Simulation summary

Task: estimate the r2SCAN+rVV10 result for the band of the antisymmetric N-H stretch of NH2 bonded to Hf and Si (one mode per cell) at the reacting site after the step N-H* + HfCl4 → N-HfCl3* + HCl on Si(100)-(2×1):H,NH2 (one of each per dimer, NH2 at the same end of every dimer in a row) (1.2 nm² supercell) (remark: the product may have lower forms).
Answer: harmonic wavenumber 3484 cm-1, band position with Morse anharmonic correction 3325 cm-1 and vibrational wavenumber in the harmonic approximation with hydrogen exchanged for deuterium 2565 cm-1

Q: What does rev-vdW-DF2 give for the band of the twist of NH2 bonded to Hf and N (mixed with the rock of NH2 bonded to Hf and N; bend of NH bonded to Hf and N; one mode per cell) at the reacting site after the step O-HfCl3* + N2H4 → O-HfCl2(NHNH2)* + HCl (earlier: HfCl4 binds at O-H and loses Cl as HCl) on α-cristobalite SiO2(101) with 4.9 single silanols per nm² (1.6 nm² cell) (remark: such values missed their lab check in r2SCAN+rVV10; the product may have lower forms)?
A: The harmonic wavenumber is 1166 cm-1.

Task: estimate the r2SCAN+rVV10 result for the band of the antisymmetric deformation of CH3 bonded to N (mixed with the umbrella of CH3 bonded to N; 8 modes per cell) at the reacting site after the step N-H* + SiMe2(NMe2)2 → N-SiMe(NMe2)2* + CH4 on β-Si3N4(0001) with 6.0 NH2 and 6.0 NH per nm² (1.5 nm² cell) (remark: such values missed their lab check in r2SCAN+rVV10; the product may have lower forms).
Answer: intensity-weighted ⟨ν̃_harm⟩ 1490 cm-1 and vibrational wavenumber in the harmonic approximation with hydrogen exchanged for deuterium 1072 cm-1

Q: What does r2SCAN give for Hf-site P (P_Hf) in monoclinic hafnium dioxide in P2_1/c (charge -1, C1 symmetry, local vibrational mode: the only one) (remark: its lab check passed, but had no case like this; may lie within the host's longitudinal optical band)?
A: The harmonic wavenumber is 843 cm-1.